[the study of a defect in DD-RSH-CAM (with r²SCAN's lattice and size correction)] 2H-SiC in P63mc, interstitial Ag atom (Ag_i): donor ionisation energy E_C − E_D calculated with DD-RSH-CAM = 0.94 eV, defect acceptor level above the VBM (DD-RSH-CAM) = 2.66 eV, depth of the deepest CTL from the closest band edge (DD-RSH-CAM functional) = 0.94 eV